First-principles data

LiPrZn2Al2 (Cmmm) | DFT (r2SCAN) | compression modulus: 69 GPa
SnGeF6 (R-3, No. 148) | hybrid DFT (HSE06) | calculated direct gap E_g^dir: 6.34 eV | calculated energy gap including spin-orbit interaction: 5.92 eV
VRu2Rh8Ir (P4/mmm, No. 123) | r²SCAN, from the Fermi surface | ⟨ω_p⟩: 6.02 eV
K4Pr2Se3S4 (P2, No. 3) | hybrid DFT (HSE06) (remark: 4f levels left out) | calculated bandgap: 1.6 eV
Tl2LaBr5 (101) (Pnma, No. 62) | r²SCAN+rVV10 | specific surface energy: 0.2 J/m2
Ag2BiNi2V3O12 (101) (I41/acd, No. 142) | r²SCAN+U | specific surface energy: 0.9 J/m2
GaAl3Sb4 (I-42m), temperature: 300 | Boltzmann equation in r²SCAN+rVV10 | average lattice thermal conductivity at room temperature (r2SCAN+rVV10): 40.3 W/(m·K) | minimum over directions of the lattice thermal conductivity κ_l at room temperature from r2SCAN Boltzmann transport: 39.33 W/(m·K) | κ_ph anisotropy ratio (max/min, 300 K, r2SCAN-BTE): 1.04 | average phonon linewidth-to-frequency ratio at room temperature from the Boltzmann transport equation with r2SCAN: 0.35 % | proportion of κ_L due to wave-like phonon tunnelling at room temperature (Boltzmann equation, r2SCAN): 0.24 %
CoO2 (100) (P42/mnm, No. 136) | DFT (r2SCAN) | work function Φ: 7.3 eV